Calculations on tricarbonyl(trimethylenemethane)ruthenium adsorbed on a full inhibitor layer of (3-aminopropyl)triethoxysilane (bound by APTES + H* → SiC7H18NO2* + C2H6O; 1.4 per nm²), less one molecule per cell, on a-SiO$_{2}$ slab with 4.1 surface OH per nm² (1.45 nm² supercell, gas pressure 10 Pa) with transition-state theory on ωB97M-V//r2SCAN+rVV10 (remark: not checked against measurements; one patch of a glass that a learned potential made; the slab has a lower form; with estimated vibrations) yield a log₁₀ of the equilibrium fractional surface coverage of the undissociated molecule at 250 °C, reactions excluded of -6.8. With transition-state theory on HSE06-D3(BJ)//r2SCAN+rVV10, we obtain for HfCl4 adsorbed on a full inhibitor layer of acetic acid (bound by AcOH + NH2* → C2H3O2* + NH3; 4.3 per nm²), less one molecule per cell, on a-Si$_{3}$N$_{4}$ with an areal density of 4.3 per nm² for NH$_{2}$ and 4.3 per nm² for NH (1.16 nm² supercell, gas pressure 10 Pa) (remark: not checked against measurements; one patch of a glass that a learned potential made; the slab has a lower form; with estimated vibrations) a log₁₀ of the equilibrium fractional surface coverage of the undissociated molecule at 250 °C, reactions excluded of 0.0.